Task: estimate the HSE06 hybrid DFT result for the (1 0 0) surface of Zr2PtSi2 [Immm] (film 7.6 angstroms in thickness).
Answer: electronic DOS in a window of about ±0.2 eV centered on the Fermi energy 0.506 states/eV per atom

Q: What does r2SCAN meta-GGA give for Ag7Al3 [P-1] (remark: doubtful)?
A: The electronic DOS in a window of about ±0.2 eV centered on the Fermi energy is 0.225 states/eV per atom.